At the ωB97M-V/SMD//B3LYP-D4 with 12 explicit outer waters and a learned potential's vibrations level, the aqueous conversion of [Hf(C2H3O2)(OH)(H2O)4]²⁺ (pentagonal bipyramidal, singlet, ligand bound by 2 carboxyl O) to [Hf(C2H3O2)(OH)(H2O)5]²⁺ (dodecahedral, singlet, ligand bound by 2 carboxyl O) (balanced by liquid water; ligand, in any protonation state: acetate) (remark: not checked against measurements; unsure by about 10 kJ/mol) shows a standard Gibbs energy change at 25 °C of 2.0 kJ/mol.